Computed values

A surface O atom (bonded to Si, and to Si of the adsorbate; 0.4 Å below the adsorbate-free surface's top heavy atom) beside the adsorbed product of the step O-H* + Si(nPr)(OMe)3 → O-Si(nPr)(OMe)2* + MeOH on (101) face of alpha-cristobalite SiO2 carrying 4.9 hydroxyls per square nanometre as single silanols (adsorbed at a surface density of 0.61 × 10¹⁴ per cm²) was studied in HSE06 ΔSCF on r2SCAN+rVV10 geometries (remark: its lab check passed, but had no case like this; the product may have lower forms), where its O 1s XPS peak position on a binding-energy scale zeroed at the adsorbate-free surface's vacuum level and calibrated with one measured line equals 537.93 eV and its O 1s core-level shift with respect to the substrate line equals -0.02 eV.
Gadolinium replacing aluminum (Gd_Al) in wurtzite aluminum nitride [P63mc] (charge state 0, 1×10²⁰ defects per cm³) was studied in PBEsol (partly with r2SCAN force constants) + T-matrix and Boltzmann transport (remark: the same calculation in r2SCAN missed its lab check), where its in-plane (⊥ c) lattice thermal conductivity at 300 K equals 103 W/m-K and its lattice thermal conductivity along the c axis at 300 K equals 107 W/m-K.
A Ga atom (neighbours O at 1.84, 1.85, 1.86 and 1.95 Å; nearest metal Ga at 3.20 Å; 1.86 Å from the defect) at an O vacancy (charge +2; the missing O was bonded to 1 In and 2 Ga; nearest metals Ga at 1.9 Å, Ga at 2.0 Å, In at 2.4 Å, Ga at 3.3 Å and Ga at 3.5 Å) in a-InGaZnO4 at a low density of 4.75 g/cm³ was studied in HSE06 ΔSCF on r2SCAN geometries (remark: not checked against measurements; a learned potential made the glass; without the cell's charged background, about 0.2 eV higher per unit of positive charge), where its ΔBE(Ga 2p) relative to the Ga mean in the defect-free film equals 0.54 eV.
the reaction C2H4* → 2 CH2* on Al3Ti(110) was studied in non-spin-polarized r2SCAN+rVV10//rev-vdW-DF2 in VASP (remark: the same calculation in rev-vdW-DF2 missed its lab check; these minima needn't be the lowest), where its E_a,fwd (from the adjacent pre-TS minimum) equals 1.016 eV and its reverse reaction barrier, E_b,rev, from the minimum reached by downhill relaxation from the TS to the product side equals 1.369 eV.
trimethylaluminium on clean Cu2O(111) (molecularly adsorbed at 0.81 per nm²) was studied in r2SCAN+rVV10 (remark: at best metastable, as a reacted form is lower in r2SCAN+rVV10), where its surface deformation energy equals 0.69 eV, its ΔE_def of the adsorbate equals 1.69 eV, its interaction energy (E_int) of the distorted fragments, adsorbate and surface equals -4.80 eV and its dispersion component of the adsorption energy from the nonlocal correlation functional equals -0.41 eV.
Within LAK on r2SCAN geometries, an O atom (bonded to 2 In and 2 Ga; 3.66 Å from the defect) at an O vacancy holding one H (charge +1; as H on metal; the missing O was bonded to 2 In, 1 Ga and 1 Zn; nearest metals Ga at 2.0 Å, Zn at 2.2 Å, In at 2.4 Å, In at 2.6 Å and In at 2.8 Å) in amorphous indium gallium zinc oxide with an atomic ratio of In:Ga:Zn = 4:1:1 (remark: such values missed their lab check; a learned potential made the glass) is found to have a C_Q(¹⁷O) of 2.55 MHz.
surface decomposition of WO(OH)* to WO2* + H* on the Si termination of tetragonal-phase WSi2(112) was studied in optB88-vdW//rev-vdW-DF2 (remark: this method puts whole depositions too far uphill; the surface itself rearranges), where its ΔE_rxn (species adsorbed separately) equals -0.65 eV.
the aqueous cleavage of the Si-Si bond of SiH(SiH3)2-SiH3 (a cluster model of silicon) by HO2⁻ (keeping its O-O bond) (3 further explicit waters, etchant at 1 mol/L, an alternative to the lowest path found, associative path) was studied in DLPNO-CCSD(T)/CBS//B3LYP-D4 plus ωB97M-V/SMD solvation (remark: this method missed its lab check), where its Gibbs free energy barrier at 25 °C (largest rise from the reactants or any preceding minimum) equals 97.0 kJ mol⁻¹.
HCl adsorbed on GaN(10-10), with one OH on each top Ga and one H on each top N (coverage 1.01 per nm², reacted: split into Cl (unbound) and H (on O), 1 Cl-H bond opened) was studied in r2SCAN+rVV10 (remark: not checked against measurements), where its E_ads for reactive adsorption from the gas phase (negative if exothermic) equals -0.97 eV.
A Ga atom (neighbours O at 1.87, 1.88, 1.88 and 1.88 Å; H at 1.92 Å; nearest metal Zn at 3.02 Å; 1.92 Å from the defect) at interstitial H (charge 0; as H on metal; nearest metals Zn at 1.7 Å, Ga at 1.9 Å, In at 2.9 Å, Ga at 3.1 Å and In at 3.1 Å) in amorphous indium gallium zinc oxide with an atomic ratio of In:Ga:Zn = 2:2:1 was studied in r2SCAN (remark: a learned potential made the glass; the structure isn't a minimum in HSE06; this method's Ga and In couplings were 30 to 70% too small in two measured radicals; the isotropic part lacks core polarization; this form is never the stable one in HSE06), where its A_iso(⁶⁹Ga) equals -90.0 MHz, its principal hyperfine parameter A_ii(⁶⁹Ga), smallest by absolute value equals -78.0 MHz, its ⁶⁹Ga hyperfine coupling A_yy (intermediate-magnitude principal value) equals -95.0 MHz and its principal value of A(⁶⁹Ga) with the largest magnitude equals -98.0 MHz.
Within HSE06, cobalt replacing hafnium (Co_Hf) in monoclinic hafnia (charge -1, spin 2, about C1 symmetry, nucleus: O with 3 Hf at 2.12 to 2.22 Å and 1 Co at 2.17 Å, 2.17 Å from the atom with the most spin) is found to have a ¹⁷O isotropic hyperfine coupling constant of -9.84 MHz, an axial component of the ¹⁷O hyperfine tensor, (A∥ − A_iso)/2 of -3.70 MHz, a ¹⁷O NQCC of -1.30 MHz, a quadrupole asymmetry parameter of 0.41, a spin density integrated over the atom's Voronoi cell of 0.085 electrons and a s-orbital spin population in the atom's PAW sphere of 0.005 electrons.
Si–Ge bond cleavage in Si(GeH3)(OH)2-GeH3 (SiGe cluster model) by OH⁻ and N(CH3)4⁺ in aqueous solution (extra explicit H2O: 3, etchant: 1 mol/L, preassociated, mechanism: associative) was studied in ωB97M-V/SMD//B3LYP-D4 (remark: this method missed its lab check; ωB97M-V's barriers for Ge and SiGe are far above those from measured etch rates), where its gas-phase electronic term ΔE‡_gas of the Gibbs energy of activation at 25 °C equals 43.2 kJ mol⁻¹, its continuum solvation component of the Gibbs free energy barrier at 25 °C equals -1.5 kJ mol⁻¹, its ZPE correction to the activation free energy at 25 °C equals -0.5 kJ mol⁻¹, its finite-temperature enthalpy correction to the Gibbs free energy barrier (without ZPVE) at 25 °C equals -4.6 kJ mol⁻¹ and its −TΔS contribution to ΔG‡ at 25 °C equals 13.8 kJ mol⁻¹.
Within r2SCAN+rVV10, the etch step (*Ge)2GeBr2 + HF(g) → (*Ge)GeBr2F + *GeH (HF breaking the Ge-Ge back bond; once the site has reacted with 1 Br2) on Br-Ge(100) surface (2×1, 1 Br on each dimer atom) (lateral cell size: 1.28 nm²) (remark: includes the strain of a crowded layer; other bonds change too; the saddle covers only a later part of the step) is found to have an outward dipole moment of the cell at the TS relative to the unreacted surface of -0.50 e Å, a Hirshfeld partial charge on the reacting fluorine in the transition state of -0.21 e and a Hirshfeld partial charge on the reacting hydrogen in the transition state of 0.01 e.
Within r2SCAN+rVV10, Na single atom on pristine GaS monolayer, free-standing (at its adsorption site) is found to have a Bader charge of Na of 0.90 e and a shortest Na-S distance of 2.77 Å.
cubic perovskite NbBaO3 [Pm-3m] (r2SCAN-optimized geometry) was studied in r2SCAN, where its ballistic-limit conductance per cross-sectional area, current crossing the (001) plane equals 0.437 ×10¹⁵ S/m², its ballistic-limit conductance per cross-sectional area, current crossing the (110) plane equals 0.500 ×10¹⁵ S/m² and its ballistic-limit conductance per cross-sectional area, current crossing the (111) plane equals 0.513 ×10¹⁵ S/m².
Within scalar-relativistic r2SCAN, a free pair of neutral helium and lead atoms (energetically most favorable electronic state identified) is found to have an energy of the HOMO with the atoms 0.1 Å apart of -5.40 eV, an energy of the HOMO with the atoms 0.125 Å apart of -5.47 eV, an energy of the HOMO with the atoms 0.15 Å apart of -5.53 eV, an energy of the HOMO with the atoms 0.2 Å apart of -5.58 eV, an energy of the HOMO with the atoms 0.25 Å apart of -5.64 eV and an energy of the HOMO with the atoms 0.3 Å apart of -5.79 eV.
Within optB88-vdW//rev-vdW-DF2, CH3C(O)CHCHCHC* + O* → CH2C(O)CHCHCHC* + OH* on Rh(211) (remark: not checked against measurements) is found to have a ΔE_rxn (species adsorbed separately) of 0.01 eV.
the breaking of the Si–O bond by aqueous HF in a Si(OSiH3)2(NH2)-OSiH3 cluster representing silicon oxynitride (with 3 extra explicit water molecules and 1 M etchant, via an associative route) was studied in LC-ωPBE-D3(BJ)/SMD//B3LYP-D4 (remark: this method missed its lab check; probably overstates the barrier, as another protonated group would leave first), where its Gibbs free energy barrier at 25 °C (largest rise from the reactants or any preceding minimum) equals 41.3 kJ mol⁻¹ and its log10 k (Eyring, per bond, k in s⁻¹, 25 °C, 1 M etchant) equals 5.6.
cubic rocksalt (B1) AlN with 8.33% gadolinium substitution on the cation sublattice (fully relaxed Al44Gd4N48 supercell, one special quasi-random structure) was studied in HSE06 on r2SCAN+rVV10 geometries (remark: not checked against measurements; 4f levels left out), where its valence band top measured from that of the wurtzite phase, using anion alignment equals 0.67 eV and its ΔCBM vs. wurtzite, anion alignment equals -0.32 eV.
Within r2SCAN ΔSCF on r2SCAN+rVV10 geometries, a C atom (in C8H10O2Ru; bonded to 3 H and C; one of 2 alike) of the adsorbed product of the step Ru(dmbd)(CO)3 → Ru(dmbd)(CO)2* + CO* (dmbd = 2,3-dimethylbutadiene) on bare Ta(110) (coverage 0.81 per nm²) (remark: not checked against measurements; the product may have lower forms) is found to have an initial-state part of the C 1s shift (relative to C bonded to 3 H and C in gaseous Ru(dmbd)(CO)3, after adding the adsorbate-free surface's work function) of 0.65 eV.
Within r2SCAN, tetragonal (P42/nmc) ZrO2 with Sc on 12.5% of the cation sites and F on 6.25% of the anion sites (stress-free, one quasi-random Zr28Sc4O60F4 cell) (remark: not checked against measurements; the tetragonal cell is distorted, and is tetragonal only on average) is found to have a direction-averaged optical permittivity of 4.85.
Within ωB97M-V//ωB97X-D3(BJ), the gas-phase dissociative electron attachment e⁻ + GaH2Ph → GaH2⁻ + Ph (remark: not checked against measurements) is found to have a 0 K thermochemical limit for the reaction of 2.53 eV.
Migration of the As_Si–Va_Si pair in 4H-silicon carbide (path: the lowest for long-range travel, charge +1) was studied in HSE06 (remark: a change of spin could lower the barrier; not checked against measurements), where its migration barrier equals 6.33 eV.
the aqueous conversion of [Y(SO4)(H2O)7]⁺ (square antiprismatic, singlet, ligand bound by 1 sulfuryl O) to [Y(SO4)(H2O)6]⁺ (square antiprismatic, singlet, ligand bound by 2 sulfuryl O) (balanced by liquid water; ligand, in any protonation state: sulfate) was studied in PBE0-D3(BJ)/SMD//B3LYP-D4 with no outer waters (remark: not checked against measurements), where its standard ΔG at 25 °C equals -0.3 kJ mol⁻¹.